Simulation summary

| crystal | space group | theory | remark | energy relative to the composition-weighted average of WS₃ and MoS₃ in their P4/ncc forms [meV/atom] |
|---|---|---|---|---|
| Mo3WS12 | P4 | rev-vdW-DF2 | doubtful: the cell and its end members may not have kept one structure | -0.043 |